DFT results

According to r²SCAN+rVV10, In₂SnSe₄ (C2/m) has an elastic shear modulus of 21 GPa and a Young's modulus of 55 GPa.

According to r²SCAN, Ti3Tc2Sn (P4/mmm) has an elastic shear modulus of 78 GPa and a Young's modulus of 203 GPa.

According to r²SCAN+rVV10, MgZrO3 (R3c) has an elastic shear modulus of 89 GPa and a Young's modulus of 227 GPa.

According to r²SCAN, PbBi₂Nb₂O₉ (Cmc2₁) has an elastic shear modulus of 42 GPa and a Young's modulus of 104 GPa.

At the r²SCAN+rVV10 level, SrPd₃Bi₂ (C2/m) shows an elastic shear modulus of 21 GPa and a Young's modulus of 59 GPa.

At the r²SCAN level, Ba₄PdO₆ (R3̄c) shows an elastic shear modulus of 40 GPa and a Young's modulus of 103 GPa.

According to r²SCAN+rVV10, Pt₈Au (P3̄m1) has an elastic shear modulus of 56 GPa and a Young's modulus of 157 GPa.

At the r²SCAN level, Fe₂Al₁₃ (P1̄) shows an elastic shear modulus of 57 GPa and a Young's modulus of 144 GPa.